Computed values

| Formula | Case | Functional | Remark | Thermochemical threshold Eth(0 K) [eV] |
|---|---|---|---|---|
| electron-attachment-induced NH₃ loss from gas-phase CoCl₂(NH₃) giving CoCl₂⁻ | - | B2GP-PLYP-D3(BJ)//ωB97X-D3(BJ) | not checked against measurements; spin-contaminated | -1.60 |
| gas-phase ion-pair formation e⁻ + Ti(SiMe3)Cl3 → TiCl3⁻ + SiMe3⁺ + e⁻ | - | PBE0-D3(BJ)//ωB97X-D3(BJ) | not checked against measurements | 6.03 |
| the gas-phase dissociative ionization e⁻ + Ir(thd)(CO)2 → Ir(thd)(CO) + CO⁺ + 2 e⁻ | thd: 2,2,6,6-tetramethyl-3,5-heptanedionato | ωB97M-V//ωB97X-D3(BJ) | not checked against measurements | 17.04 |
| the gas-phase ion-pair formation e⁻ + ScF3 → ScF2⁺ + F⁻ + e⁻ | - | PBE0-D3(BJ)//ωB97X-D3(BJ) | not checked against measurements | 10.44 |
| gas-phase DEA channel BF(NH₃) + e⁻ → B(NH₃)⁻ (as loosely bound fragments) + F | - | ωB97M-V//ωB97X-D3(BJ) | not checked against measurements | 3.63 |
| gas-phase dissociative electron attachment e⁻ + Rh(EtCp)2 → Rh(EtCp)⁻ + EtCp | - | ωB97M-V//ωB97X-D3(BJ) | not checked against measurements | 3.26 |
| gas-phase dissociative electron attachment e⁻ + Zr(MeCp)2Me → Zr(MeCp)2 + CH3⁻ | - | PBE0-D3(BJ)//ωB97X-D3(BJ) | not checked against measurements | 2.93 |
| the gas-phase dissociative ionization e⁻ + AuBr3 → AuBr2⁺ (rearranged) + Br + 2 e⁻ | - | CCSD(T)//ωB97X-D3(BJ) | not checked against measurements; a ground state's spin is unsure | 11.05 |
| gas-phase dissociative electron attachment e⁻ + SiH3(NEt2) → SiH2(NEt2)⁻ + H | - | B2GP-PLYP-D3(BJ)//ωB97X-D3(BJ) | not checked against measurements | 2.70 |
| gas-phase electron–IrOCl collision process yielding the IrCl⁺ fragment ion, a neutral O atom and 2 free electrons | - | CCSD(T)//ωB97X-D3(BJ) | not checked against measurements; a large triples correction; spin-contaminated | 14.53 |
| the gas-phase ion-pair formation e⁻ + Mg(NH2)(OiPr) → Mg(NH2)⁻ + OiPr⁺ (rearranged) + e⁻ | - | CCSD(T)//ωB97X-D3(BJ) | not checked against measurements | 8.88 |
| gas-phase ion-pair formation e⁻ + Ga(SiMe3)Cl2 → GaCl2⁻ + SiMe3⁺ + e⁻ | - | B2GP-PLYP-D3(BJ)//ωB97X-D3(BJ) | not checked against measurements | 6.31 |
| dissociative electron attachment to gas-phase MnOF₂ yielding O⁻ and MnF₂ | - | B2GP-PLYP-D3(BJ)//ωB97X-D3(BJ) | not checked against measurements; the double hybrid and the other functionals disagree; spin-contaminated | 0.30 |
| the gas-phase dissociative ionization e⁻ + HfCl2(OEt) → HfCl2 + OEt⁺ (rearranged) + 2 e⁻ | - | ωB97M-V//ωB97X-D3(BJ) | not checked against measurements | 11.35 |
| dissociative attachment process e + CrS₂ → S + CrS⁻ in the gas phase | - | ωB97M-V//ωB97X-D3(BJ) | not checked against measurements; spin-contaminated | 1.40 |
| electron-induced dipolar dissociation of gaseous SiF₂ClI into F⁻ and SiFClI⁺ | - | PBE0-D3(BJ)//ωB97X-D3(BJ) | not checked against measurements | 11.02 |